Calculated properties

TiO(CH3CH(CH3)O)3 adsorbed on N/Ti-terminated TiN(100) by rev-vdW-DF2 → q_ads (Bader) -1.14 e, work function shift on adsorption at 1 adsorbate per 1.34 nm² -0.20 eV, highest unscaled harmonic adsorbate frequency ω_max 3030 cm-1
hexafluorobutadiene adsorbed on Ge(100)-(2×1), with one OH and one H on each dimer, and every OH on the same side of the row, associative (non-dissociative) adsorption at 0.78 nm⁻² by r²SCAN+rVV10 (remark: at best metastable, as a reacted form is lower in r2SCAN+rVV10) → adsorbate net charge from Bader analysis -0.03 e, adsorption-induced vacuum level shift -0.02 eV